First-principles data

Pt5Ag7 (Pm), neutral O interstitial, 36-atom cell / r²SCAN / density of electronic states g(E) within roughly 0.4 eV on either side of the Fermi level: 0.449 states/eV per atom